According to SevenNet-0 (machine-learned potential), LiSbCr4O8 [Imm2, orthorhombic] (remark: doubtful) has a Hill shear modulus of 16.32 GPa, an isotropic Young's modulus in the Voigt–Reuss–Hill (VRH) scheme of 47.06 GPa, a VRH Poisson's ratio of 0.441, an aggregate compressional wave velocity V_P of 5.714 km/s, a transverse sound velocity v_t of the polycrystalline aggregate of 1.852 km/s and a Debye temperature Θ_D from the average sound velocity of 277.4 K.
At the DFT (PBE) level, B2 MgAu [Pm-3m] (+3% biaxial strain in the (111) plane) shows a softest optical mode frequency at q = 0 (negative if unstable) of 153.1 cm^-1.
At the DFT (PBE) level, rhombohedral elemental antimony (at 1.5 GPa) (remark: doubtful: the k-mesh, or the interpolation on it, may be too coarse) shows a ρ_0 × λ (∥ c) of 91.19 10⁻¹⁶ Ω m².
At the r²SCAN+D3(BJ)-ATM level, ZnCl2 [R-3m] shows a Hill shear modulus of 12.86 GPa, an isotropic Young's modulus in the Voigt–Reuss–Hill (VRH) scheme of 33.10 GPa, a stiffness matrix element C11 of 82.88 GPa, a stiffness matrix element C12 of 32.93 GPa and a stiffness matrix element C13 of 7.86 GPa.
At the DFT (PBE) level, intermetallic NiAgCu2In2 [P-6m2, hexagonal] shows a formation energy of 0.1 eV atom⁻¹.
According to PBE0@PBE, In3B5N8 [Pmm2, orthorhombic] has a calculated E_gap of 2.2 eV.
According to DFT (PBEsol), Pb2ZrTiO6 (lead zirconate titanate 50/50) [Pmm2, orthorhombic] has a volume of 14 Å3/atom.
According to PBE+D3(BJ), Mo2S2SeTe [P3m1, trigonal] (-2% uniaxial strain along [11-20]) has a strain energy of 4.979 meV/atom and a uniaxial stress (tension positive) of -4.052 GPa.